Q: What does rVV10 give for C13H16Ru (P-1) (pressurized to 6 GPa)?
A: The computed band gap is 2.9 eV.

Q: What does DD-RSH-CAM give for C8H8N4O2 (P21/c) (at 1.5 GPa)?
A: The computed band gap is 7.3 eV.

Task: estimate the HSE06 result for CoRuCuAl2 (P4mm) (applied [001]–[100] shear of +3.6%).
Answer: computed band gap 0.0 eV

Q: What does DD-r²SCANH give for C6H4BBrO2 (C2/c) (-0.75% biaxial strain in the (001) plane)?
A: The computed band gap is 6.4 eV.

Task: estimate the LDA result for YFeGa (P4/nmm) (+2% equibiaxial strain in (110)).
Answer: computed band gap 0.0 eV

Task: estimate the PBEsol+D3(BJ) result for ordered Ga0.375Al0.625P0.125As0.875 (Pm).
Answer: computed band gap 1.1 eV

Q: What does LDA give for FePTe (P21/c)?
A: The computed band gap is 0.7 eV.

Q: What does LDA give for IrTe6Br3 (R-3c)?
A: The computed band gap is 1.0 eV.

Q: What does B3LYP give for POCl3 (Pmn21)?
A: The computed band gap is 6.7 eV.

Task: estimate the r2SCAN result for Ti2PdNi3Al2 (P3m1) ([1-100] axis strained by +2%, remaining dimensions unchanged).
Answer: computed band gap 0.0 eV

In experiments on unstrained CeNi (Cmcm), the band gap is 0 eV (a metal, no gap).
Task: estimate the HSE06 result for CeNi (Cmcm) (+1% uniaxial deformation along [010]).
Answer: computed band gap 0.0 eV

Task: estimate the SCAN result for Sr2NbN3 (C2/c) (+2% biaxial strain in the (001) plane).
Answer: computed band gap 2.7 eV

Task: estimate the HSE06 result for PbZrO3 (R-3c).
Answer: computed band gap 3.8 eV

Q: What does PBEsol+DMFT give for Fe7Ni (I4/mmm)?
A: The computed band gap is 0.0 eV.

Q: What does HSE06 give for MoSn2S2Se4 (P3m1) (pressurized to 1.5 GPa)?
A: The computed band gap is 0.0 eV.

Q: What does r2SCAN give for B2 W0.5Mo0.5 (+2% equibiaxial strain in (001))?
A: The computed band gap is 0.0 eV.